Task: estimate the r2SCAN+rVV10 result for GaCrMoTe4 (P-1).
Answer: mass per unit volume 6.63 g/cm3, decomposition energy ΔE_d (compound minus competing phases) 81 meV/atom, atomization energy per atom 3.56 eV per atom and total density of states (TDOS) at E_F 0.17 per eV per atom

Task: estimate the r2SCAN+U result for ScMo3O6 (Ia-3).
Answer: mass per unit volume 5.77 g/cm3 and decomposition energy ΔE_d (compound minus competing phases) 103 meV/atom

Task: estimate the r2SCAN+rVV10 result for ScP3N6 (P21) (non-spin-polarized).
Answer: mass per unit volume 3.39 g/cm3 and atomization energy per atom 5.33 eV per atom

Task: estimate the r²SCAN result for Ca2MgS3 (Pnma).
Answer: mass per unit volume 2.42 g/cm3, decomposition energy ΔE_d (compound minus competing phases) 170 meV/atom and atomization energy per atom 4.48 eV per atom

Q: What does r²SCAN give for Ba3SrO3 (P4/nmm)?
A: The mass per unit volume is 4.71 g/cm3, the decomposition energy ΔE_d (compound minus competing phases) is 41 meV/atom, the atomization energy per atom is 4.74 eV per atom and the total density of states (TDOS) at E_F is 0.18 per eV per atom.

Q: What does r²SCAN give for Mn6GaGe (P-6m2)?
A: The mass per unit volume is 7.09 g/cm3, the decomposition energy ΔE_d (compound minus competing phases) is 31 meV/atom, the atomization energy per atom is 3.39 eV per atom and the total density of states (TDOS) at E_F is 0.63 per eV per atom.

Q: What does r2SCAN+rVV10 give for ScVMoO7 (P-1)?
A: The mass per unit volume is 3.42 g/cm3 and the atomization energy per atom is 6.23 eV per atom.

Q: What does r²SCAN give for PtBe (P4/mmm)?
A: The mass per unit volume is 14.91 g/cm3, the atomization energy per atom is 5.51 eV per atom and the total density of states (TDOS) at E_F is 0.199 per eV per atom.